rev-vdW-DF2 run on BHCl2 adsorbed on Ir(111) (remark: some starts fell apart, so it may be short-lived) finished: nearest-neighbour Cl_ads–Ir_surf distance = 2.44 Å, nearest-neighbour B_ads–Ir_surf distance = 2.14 Å, intramolecular Cl–B bond length of the adsorbed species = 1.95 Å, intramolecular B–H bond length of the adsorbed species = 1.20 Å